{"formula": "HfInIrNi", "sg": "#216", "xc": "r2SCAN", "energy of formation [eV per atom]": -0.58}